First-principles data

HF/GaAs(110) (4.4 molecules nm⁻² adsorbed on the clean surface), removal of one surface atom as GaF3(g), 1.35 nm² cell | r2SCAN+rVV10 (remark: not checked against measurements; an upper bound) | removal energy at the easiest site found, with any ligands taken from the surface: 3.68 eV